LAK gives tetragonal Pt2NCl (space group P-4m2, no. 115) (+1.6% isotropic strain within the (001) plane) a lowest ω_opt(Γ) (< 0 if imaginary) of 97.93 1/cm.